DFT results

With r²SCAN, we obtain for In2GaAlS5O (Cm) ([010] axis strained uniaxially by -3.6%) an E_strain of 11.03 meV/atom and an applied uniaxial stress (σ > 0 for tension) of -5.172 GPa.